According to DFT-r2SCAN, C2S3Sc5 in R-3m, rhombohedral (spin-orbit: if heavy) has a lowest principal value of ρe-ph at 300 K from r2SCAN with any correction for spin-orbit interaction of 23.96 micro-ohm cm, a resistivity anisotropy ρ_max/ρ_min (r2SCAN, with any spin-orbit correction) of 1.38, an electrical resistivity due to phonon scattering at 77 K in the Ziman approximation, using r2SCAN with any correction for spin-orbit interaction of 2.24 micro-ohm cm, a phonon-limited (1/ρ)(dρ/dT) at T = 300 K of 0.420 % per K, a Drude relaxation time at 300 K (r2SCAN, with any spin-orbit correction) of 17.2 fs and a plasma frequency ωp (r²SCAN, with any spin-orbit correction) of 3.28 eV. At the DFT-r2SCAN level, MgAg3 in Pmmn (spin-orbit: if heavy) shows a lowest principal value of ρe-ph at 300 K from r2SCAN with any correction for spin-orbit interaction of 2.87 micro-ohm cm, a resistivity anisotropy ρ_max/ρ_min (r2SCAN, with any spin-orbit correction) of 1.32, an electrical resistivity due to phonon scattering at 77 K in the Ziman approximation, using r2SCAN with any correction for spin-orbit interaction of 0.64 micro-ohm cm, a r2SCAN phonon-limited temperature coefficient of resistivity α at 300 K with any correction for spin-orbit coupling of 0.352 % per K, an electron momentum relaxation time at 300 K (Drude model) of 22.1 fs and a Drude plasma frequency calculated with r2SCAN of 8.05 eV. According to DFT-r2SCAN, Be2Ge2ScTi in P-3m1, trigonal (spin-orbit: if heavy) has a lowest principal value of ρe-ph at 300 K from r2SCAN with any correction for spin-orbit interaction of 17.82 micro-ohm cm, a resistivity anisotropy ρ_max/ρ_min (r2SCAN, with any spin-orbit correction) of 1.27, an electrical resistivity due to phonon scattering at 77 K in the Ziman approximation, using r2SCAN with any correction for spin-orbit interaction of 1.86 micro-ohm cm, a r2SCAN phonon-limited temperature coefficient of resistivity α at 300 K with any correction for spin-orbit coupling of 0.406 % per K, a Drude relaxation time at 300 K (r2SCAN, with any spin-orbit correction) of 15.7 fs and a plasma frequency ωp (r²SCAN, with any spin-orbit correction) of 4.04 eV. According to DFT-r2SCAN, Al4CoGe in I4/mcm, tetragonal (spin-orbit: if heavy) has a lowest principal value of ρe-ph at 300 K from r2SCAN with any correction for spin-orbit interaction of 19.21 micro-ohm cm, a resistivity anisotropy ρ_max/ρ_min (r2SCAN, with any spin-orbit correction) of 2.51, an electrical resistivity due to phonon scattering at 77 K in the Ziman approximation, using r2SCAN with any correction for spin-orbit interaction of 4.94 micro-ohm cm, a r2SCAN phonon-limited temperature coefficient of resistivity α at 300 K with any correction for spin-orbit coupling of 0.370 % per K, a Drude relaxation time at 300 K (r2SCAN, with any spin-orbit correction) of 8.5 fs and a plasma frequency ωp (r²SCAN, with any spin-orbit correction) of 4.23 eV. According to DFT-r2SCAN, B3BeTi2 in Imma, orthorhombic (spin-orbit: if heavy) has a lowest principal value of ρe-ph at 300 K from r2SCAN with any correction for spin-orbit interaction of 14.03 micro-ohm cm, a resistivity anisotropy ρ_max/ρ_min (r2SCAN, with any spin-orbit correction) of 1.44, an electrical resistivity due to phonon scattering at 77 K in the Ziman approximation, using r2SCAN with any correction for spin-orbit interaction of 0.74 micro-ohm cm, a phonon-limited (1/ρ)(dρ/dT) at T = 300 K of 0.494 % per K, a Drude relaxation time at 300 K (r2SCAN, with any spin-orbit correction) of 19.4 fs and a plasma frequency ωp (r²SCAN, with any spin-orbit correction) of 3.92 eV. At the DFT-r2SCAN level, Be2CoNi in P4/mmm, tetragonal shows a lowest principal value of ρe-ph at 300 K from r2SCAN with any correction for spin-orbit interaction of 4.51 micro-ohm cm. At the DFT-r2SCAN level, CuZn2 in Cmcm, orthorhombic (spin-orbit: if heavy) shows a lowest principal value of ρe-ph at 300 K from r2SCAN with any correction for spin-orbit interaction of 3.71 micro-ohm cm, a resistivity anisotropy ρ_max/ρ_min (r2SCAN, with any spin-orbit correction) of 1.14, an electrical resistivity due to phonon scattering at 77 K in the Ziman approximation, using r2SCAN with any correction for spin-orbit interaction of 0.67 micro-ohm cm, a r2SCAN phonon-limited temperature coefficient of resistivity α at 300 K with any correction for spin-orbit coupling of 0.357 % per K, a Drude relaxation time at 300 K (r2SCAN, with any spin-orbit correction) of 14.3 fs and a plasma frequency ωp (r²SCAN, with any spin-orbit correction) of 9.22 eV. At the DFT-r2SCAN level, AsSc2Se in P63/mmc, hexagonal (spin-orbit: if heavy) shows a lowest principal value of ρe-ph at 300 K from r2SCAN with any correction for spin-orbit interaction of 19.99 micro-ohm cm, a resistivity anisotropy ρ_max/ρ_min (r2SCAN, with any spin-orbit correction) of 3.86, a resistivity due to phonon scattering at 77 K, calculated with Ziman's formula of 2.99 micro-ohm cm, a r2SCAN phonon-limited temperature coefficient of resistivity α at 300 K with any correction for spin-orbit coupling of 0.381 % per K, a Drude relaxation time at 300 K (r2SCAN, with any spin-orbit correction) of 14.1 fs and a plasma frequency ωp (r²SCAN, with any spin-orbit correction) of 3.61 eV.